DFT results

thermal ALD of CoSi on Co/Si-terminated CoSi(100) from Co(Me-amd)2, then SiH4, then H2, doses: 10 Pa for 2 s then 100 Pa for 10 s then 100 Pa for 10 s, with 5 s purges, Me-amd: N,N'-dimethylacetamidinate
functional: a mean-field microkinetic model on RPBE//rev-vdW-DF2 (worse than guessing on published processes)
remark: this model missed its lab check; growth from the precursor alone may be false; the precursor already loosens a ligand as it lands; the model has no sink for the precursor's carbon, so any that stays limits growth; unlimited, CVD-like growth from an endless supply of gas, off the film's composition, with solid SiC favoured
net Co deposition per ALD cycle at 100 °C: 5.2 atoms/nm²
net Si deposition per ALD cycle at 100 °C: 10 atoms/nm²